{"compound": "wurtzite ZnO", "system": "N-on-O substitution complexed with a S-on-O substitution (N_{O}–S_{O}), charge +2, spin 1/2, about C1 symmetry, nucleus: Zn with 2 O at 1.85 to 1.86 Å, 1 N at 2.07 Å and 1 S at 2.38 Å, 2.07 Å from the atom with the most spin", "method": "HSE06", "quadrupole coupling eQVzz/h of ⁶⁷Zn [MHz]": 55.3, "field-gradient asymmetry η": 0.86, "net spin on the atom (in its Voronoi cell) [electrons]": 0.050, "net s spin on the atom (in its PAW sphere) [electrons]": -0.002, "net p spin on the atom (in its PAW sphere) [electrons]": 0.015, "net d spin on the atom (in its PAW sphere) [electrons]": 0.021}